Simulation summary

- Fe2Pt3V3 [Immm, No. 71]: r²SCAN states at the Fermi level per eV per atom of its element (V 3d) 0.92, states at the Fermi level per eV per atom of its element (Fe 3d) 0.46, states at the Fermi level per eV per atom of its element (Pt 5d) 0.29
- As4Ca2PtRh3 [P-4m2, No. 115]: r²SCAN states at the Fermi level per eV per atom of its element (Ca 3d) 0.28, states at the Fermi level per eV per atom of its element (Rh 4d) 0.75, states at the Fermi level per eV per atom of its element (Pt 5d) 0.59, states at the Fermi level per eV per atom of its element (As 4s) 0.068, states at the Fermi level per eV per atom of its element (As 4p) 0.39
- BGa3Ta5 [P63/mcm, No. 193]: r²SCAN states at the Fermi level per eV per atom of its element (Ta 5d) 0.36, states at the Fermi level per eV per atom of its element (Ga 4s) 0.005, states at the Fermi level per eV per atom of its element (Ga 4p) 0.062, states at the Fermi level per eV per atom of its element (B 2p) 0.099
- Ti2MnRu [Fm-3m]: r²SCAN states at the Fermi level per eV per atom of its element (Ti 3d) 0.36, states at the Fermi level per eV per atom of its element (Mn 3d) 1.14, states at the Fermi level per eV per atom of its element (Ru 4d) 0.24
- Bi5La2Mg [Cmmm, No. 65]: r2SCAN+rVV10 states at the Fermi level per eV per atom of its element (La 5d) 0.37, states at the Fermi level per eV per atom of its element (La 4f) 0.16, states at the Fermi level per eV per atom of its element (Bi 6s) 0.024, states at the Fermi level per eV per atom of its element (Bi 6p) 0.48
- Hf4Rh3Zn [I4/mmm]: r²SCAN states at the Fermi level per eV per atom of its element (Hf 5d) 0.60, states at the Fermi level per eV per atom of its element (Rh 4d) 0.42, states at the Fermi level per eV per atom of its element (Zn 3d) 0.006
- Ag2S6SeV3 [Amm2, No. 38]: r²SCAN states at the Fermi level per eV per atom of its element (Ag 4d) 0.003, states at the Fermi level per eV per atom of its element (V 3d) 0.14, states at the Fermi level per eV per atom of its element (Se 4p) 0.029, states at the Fermi level per eV per atom of its element (S 3p) 0.011
- γ-Nb5Si3: r²SCAN states at the Fermi level per eV per atom of its element (Nb 4d) 0.72, states at the Fermi level per eV per atom of its element (Si 3p) 0.075
- CuFe3Sc2 [P63/mmc, No. 194]: r²SCAN states at the Fermi level per eV per atom of its element (Sc 3d) 0.51, states at the Fermi level per eV per atom of its element (Fe 3d) 0.69, states at the Fermi level per eV per atom of its element (Cu 3d) 0.15
- AuMo4V5 [P4/mmm, No. 123]: r²SCAN states at the Fermi level per eV per atom of its element (V 3d) 0.72, states at the Fermi level per eV per atom of its element (Mo 4d) 0.38, states at the Fermi level per eV per atom of its element (Au 5d) 0.14
- Al3Mg4 [C2/m, No. 12]: r²SCAN states at the Fermi level per eV per atom of its element (Al 3p) 0.46
- SeY2 [P-3m1, No. 164]: r2SCAN+rVV10 states at the Fermi level per eV per atom of its element (Y 4d) 0.70, states at the Fermi level per eV per atom of its element (Se 4p) 0.067
- MgZrGaAl [Pmmm]: r²SCAN states at the Fermi level per eV per atom of its element (Zr 4d) 0.63, states at the Fermi level per eV per atom of its element (Ga 4s) 0.017, states at the Fermi level per eV per atom of its element (Ga 4p) 0.13, states at the Fermi level per eV per atom of its element (Al 3p) 0.13
- AgMnO3 [Im-3, No. 204]: r2SCAN+U states at the Fermi level per eV per atom of its element (Ag 4d) 0.089, states at the Fermi level per eV per atom of its element (Mn 3d) 0.39, states at the Fermi level per eV per atom of its element (O 2p) 0.13
- Sr2ScRh4Sn3 [P-4m2]: r²SCAN states at the Fermi level per eV per atom of its element (Sr 4d) 0.41, states at the Fermi level per eV per atom of its element (Sc 3d) 0.56, states at the Fermi level per eV per atom of its element (Rh 4d) 0.35, states at the Fermi level per eV per atom of its element (Sn 5s) 0.035, states at the Fermi level per eV per atom of its element (Sn 5p) 0.37
- CrSiZr [Pnma, No. 62]: r²SCAN states at the Fermi level per eV per atom of its element (Zr 4d) 0.75, states at the Fermi level per eV per atom of its element (Cr 3d) 0.67, states at the Fermi level per eV per atom of its element (Si 3p) 0.18